SiH3(NiPr2) on alpha-cristobalite SiO2(101) bearing 4.9 surface Si-CH3 groups per nm², coverage 0.61 per nm², intact by HSE06-D3//r2SCAN+rVV10 (remark: not checked against measurements) => binding energy to the surface (negative if bound) -0.50 eV
imidazole adsorbed on Si(100)-(2×1), with one OH and one H on each dimer, and every OH on the same side of the row, coverage 0.85 per nm², intact by rev-vdW-DF2//r2SCAN+rVV10 (remark: not checked against measurements) => binding energy to the surface (negative if bound) -0.78 eV